Formula; Space group; Case; Functional; Remark; Result
m-zirconium dioxide; -; C_O-Si_Zr pair, charge -2, at a 4-fold site of O, C1 symmetry, local vibrational mode: the highest of 2, shared by the defect's Si and C; PBEsol at r²SCAN's lattice; "its lab check passed, but had no case like this; the structure may be metastable in r2SCAN"; harmonic wavenumber 845 cm-1
α-cristobalite SiO₂(101) at a coverage of 4.9 NH₂ nm⁻²; -; "band of the Hf-N stretch of N bonded to two C and Hf (mixed with the rock of NH2 bonded to Hf and Si; the lower in wavenumber of 2 such; one mode per cell) at the reacting site after the step N-H* + Hf(NEtMe)4 → N-Hf(NEtMe)3* + HNEtMe, cell covering 1.6 square nanometres"; r²SCAN+rVV10; "such values missed their lab check in r2SCAN+rVV10; one of several forms of this termination; the product may have lower forms; less sure, as it couples to atoms that were held"; harmonic wavenumber 520 cm-1
zinc-blende gallium(III) arsenide; -; C_As-V_As pair, charge 0, C1 symmetry, local vibrational mode: the 3rd highest of 3, mainly a stretch of Ga-C; r2SCAN; -; "harmonic wavenumber 514 cm-1; harmonic wavenumber (64-site cell, one k-point) 509 cm-1; harmonic wavenumber (¹³C in place of ¹²C at the defect's C) 496 cm-1"
fluorinated monoclinic HfO2(-111), with 18.3 F per nm²; -; "band of the Hf-F stretch of F bonded to three Hf (mixed with the skeletal bend at Hf bonded to four F and three O; skeletal bend at Hf bonded to five F and three O; 3 modes per cell), cell covering 1.3 square nanometres"; PBEsol; "such values missed their lab check in r2SCAN+rVV10; less sure, as it couples to atoms that were held"; harmonic wavenumber (intensity-weighted mean) 341 cm-1
silicon (001) (clean, 2x1 reconstruction); -; band of the O-H stretch of OH bonded to Si (one mode per cell) at the reacting site after the step H2O(g) → OH* + H* (at the two atoms of one dimer (bare Si and bare Ge)), cell covering 2.4 square nanometres; r²SCAN+rVV10; the product may have lower forms; "harmonic wavenumber 3795 cm-1; anharmonic wavenumber (Morse estimate) 3605 cm-1; harmonic wavenumber with D in place of H 2763 cm-1"
InGaZnO₄ (amorphous, surface OH: 6.9 nm⁻²); -; gain peak (mostly the bend of OH bonded to Ga and In) in the infrared difference spectrum (after less before, reacting groups only, field normal to the surface, 20 cm-1 line width) of the step O-H* + O-AlCl2* → (O)2AlCl* + HCl (earlier: AlCl3 monomer binds at O-H and loses Cl as HCl), cell covering 1.2 square nanometres; r²SCAN+rVV10; "such values missed their lab check in r2SCAN+rVV10; one small patch, and a learned potential made the glass; other bonds also changed, which the equation doesn't show; the product may have lower forms"; harmonic wavenumber 1231 cm-1
Ru(0001), with a quarter layer of O in hcp hollows (2×2); -; "band of the torsion of CH3 bonded to C (mixed with the motion of the slab's own bonds; one mode per cell) at the reacting site after the step ZnEt2 → ZnEt* + Et*, 1.0 nm² cell"; PBEsol; "such values missed their lab check in r2SCAN+rVV10; the product may have lower forms"; harmonic wavenumber 331 cm-1
bare Rh(111); -; "band of the skeletal bend at Mo bonded to five F and three Rh (mixed with the skeletal bend at Rh bonded to F and 9 Rh; skeletal bend at Rh bonded to F, Mo and 9 Rh; the lower in wavenumber of 2 such; one mode per cell) at the reacting site after the step MoF6 → MoF5* + F*, 1.0 nm² cell"; PBEsol; "such values missed their lab check in r2SCAN+rVV10; the product may have lower forms"; harmonic wavenumber 274 cm-1
beta-silicon carbide; -; Cᵢ defect, 3C polytype, charge 0, D2d symmetry, local vibrational mode: the highest of 2, mainly a stretch of C-C; r2SCAN; the ground state's spin is unsure; "harmonic wavenumber 1432 cm-1; harmonic wavenumber (¹³C in place of ¹²C at the defect's C) 1404 cm-1; harmonic wavenumber (¹³C in place of ¹²C at a C 1.38 Å from the defect's C) 1404 cm-1"
diamond-cubic germanium; -; S_Ge-Oᵢ pair, at the measured lattice, charge +1, Cs symmetry, local vibrational mode: the 2nd highest of 3; HSE06; the cell may be too small; harmonic wavenumber (64-site cell, one k-point) 441 cm-1
zinc-blende indium(III) phosphide; F4̄3m, cubic; O_P-O_P pair, charge 0, C2v symmetry, local vibrational mode: the 3rd highest of 5, shared by the defect's O and O; r2SCAN; less sure, as it changed much with one k-point; "harmonic wavenumber 368 cm-1; harmonic wavenumber (¹⁸O in place of ¹⁶O at both of the defect's O) 351 cm-1"
β-phase Si₃N₄ (0001) surface with areal densities of 6.0 NH₂/nm² and 6.0 NH/nm²; -; band of the wag of NH2 bonded to Hf and Si (one mode per cell) at the reacting site before the step N-Hf(NH2)(NEtMe)2* + NH3 → N-Hf(NH2)2(NEtMe)* + HNEtMe (earlier: Hf(NEtMe)4 binds at N-H and loses NEtMe as HNEtMe, then NH3 replaces the grafted group's NEtMe with NH2, releasing HNEtMe), cell covering 1.5 square nanometres; r²SCAN+rVV10; such values missed their lab check in r2SCAN+rVV10; harmonic wavenumber 817 cm-1
bare Mo(110); -; "band of the antisymmetric deformation of CH3 bonded to Al (mixed with the antisymmetric deformation of CH3 bonded to Al and Mo; 2 modes per cell) at the reacting site after the step AlMe3 → AlMe2* + Me*, 1.1 nm² cell"; rev-vdW-DF2; "such values missed their lab check in r2SCAN+rVV10; the product may have lower forms"; harmonic wavenumber (intensity-weighted mean) 1387 cm-1
w-aluminum nitride; -; B_Al-Ca_Al pair, charge 0, Cs symmetry, local vibrational mode: the 2nd highest of 2; PBEsol at r²SCAN's lattice; may lie within the host's longitudinal optical band; harmonic wavenumber 940 cm-1
bare rutile TiO2(110); -; "band of the skeletal bend at Ti bonded to six O (mixed with the symmetric Hf-O stretch of O bonded to Hf and two Ti; one mode per cell) at the reacting site after the step HfCl4 → HfCl3* + Cl*, 1.1 nm² cell"; r²SCAN+rVV10; "such values missed their lab check in r2SCAN+rVV10; the product may have lower forms"; harmonic wavenumber 705 cm-1
hexagonal lanthana; P3̄m1, trigonal; Al_La-Zr_La pair, charge +1, C1 but nearly Cs symmetry, local vibrational mode: the highest of 4 found about its light atoms; RPBE at r²SCAN's lattice; its lab check passed, but had no case like this; harmonic wavenumber 687 cm-1